Simulation summary

| Compound | Symmetry | Case | Functional | Result |
|---|---|---|---|---|
| CuNiO2 | I4_122, #98 | - | DFT-r2SCAN | formation energy -0.88 eV per atom |
| ordered Hg0.75Zn0.25Se | I-42m, #121 | (100) surface plane, 9.0 Å thick layer | DFT-r2SCAN | electron affinity 5.14 eV |